SrZnOSe (P63mc) by HSE06 → calculated band-gap energy 3.26 eV
IrBe₂ (Pnma, no. 62) by PBE → calculated band-gap energy 0.00 eV